(10-10)-oriented GaAl2As3 surface in No. 186, thickness t = 3.5 Å; DFT (r2SCAN); electron affinity 3.24 eV
VCr2AlB4 in No. 47, Mn_Cr defect, 1 in every 8 substituted; r2SCAN+SOC; density of states within about 0.4 eV of the Fermi level 0.355 states/eV per atom
Fr5AuBr4 in Fmmm, Se substituting for Br (site 2 of 2), 1 in 12; hybrid DFT (HSE06); substitution energy 2.83 eV
Y2Nb2C3 in C2/m, (110) surface, 9.7 Å film; v2-sregTM; work function 2.52 eV
Ca4ZnAl in P4/mmm, (110) surface, 13.0 Å film; hybrid DFT (HSE06) (remark: doubtful: it includes the strain energy of another functional's geometry); surface energy 0.59 J/m²
(11-20)-oriented ScInS2 surface in No. 194, thickness t = 7.3 Å; hybrid DFT (HSE06); surface energy 0.55 J/m²
HfFe4Ge6 in I-42m, (001) surface, 13.0 Å film; PET-OMat-S (machine-learned potential); surface energy 1.58 J/m²
LaPtSn2 in No. 11, Bi_Sn defect (site 1 of 3), 1 in every 16 substituted; PET-OMat-S (machine-learned potential); substitution energy 0.54 eV
TiGa2, (001) film, about 12 Å thick, with Al for the outermost Ga; DFT (r2SCAN); density of states within about 0.2 eV of the Fermi level 0.385 states/eV per atom
Ta2W4Mo in No. 8; r2SCAN+SOC; density of states within about 0.4 eV of the Fermi level 0.409 states/eV per atom
Pb3CdSSe3 in Cm; hybrid DFT (HSE06); shortest distance between two atoms 2.807 Å
Cs2CaMgBi2 in No. 115; hybrid DFT (HSE06); calculated band gap 1.15 eV
(010)-oriented La2PdGe2 surface in No. 12, thickness t = 8.8 Å; DFT (r2SCAN); calculated band gap 0.00 eV
Sc3Cu4Sn2 in P31m, Pt substituting for Cu (9-fold site), 1 in 12; MACE-MPA-0 (machine-learned potential); substitution energy -1.41 eV
TaNb3Co2Si4 in C2; PET-OMat-S (machine-learned potential); transverse speed of sound in a polycrystal 4.013 km/s; elastic Debye temperature 546.3 K
Ge3Si11 in Cm, neutral Si-on-Ge antisite (site 3 of 3), 28-atom cell, Si-rich; DFT (LDA) (remark: doubtful: it includes the strain energy of another functional's geometry); formation energy 0.05 eV
Fe5Sn in P-3m1; HISS; calculated band gap 0.00 eV
In2S3 in R-3c, Fe substituting for In, 1 in 16; hybrid DFT (HSE06); calculated widest gap near the Fermi level 1.604 eV; calculated gap between filled and empty levels 1.604 eV; net spin moment of the cell 5 μB; largest spin moment on one atom 4.036 μB [experimental value: undoped In2S3 (β, I41/amd): band gap 2.1 eV (indirect)]
Ta2Nb2Mn in No. 139; HISS; calculated band gap 0.00 eV
Ga5AlN5As in No. 156, neutral Va_Ga defect (site 2 of 5), supercell of 48 atoms; DFT (PBEsol) (remark: doubtful); net spin moment of the cell 0.102 μB; largest spin moment on one atom 0.013 μB
Ca2Ir4ZnP3 in No. 115, neutral Ca_i defect, relative to the pure elements, supercell of 30 atoms; rev-vdW-DF2 (remark: doubtful: it includes the strain energy of another functional's geometry); formation energy 3.79 eV
(110)-oriented TiPdNiSn surface in No. 216, thickness t = 8.8 Å; DFT (r2SCAN); density of states within about 0.2 eV of the Fermi level 0.814 states/eV per atom
Au2AgCuIn in R3m, (11-20) surface, 4.5 Å film; hybrid DFT (HSE06); density of states within about 0.2 eV of the Fermi level 0.254 states/eV per atom
BaCu2P4 in No. 70, As_P defect, 1 in every 24 substituted; DFT (r2SCAN); substitution energy 0.26 eV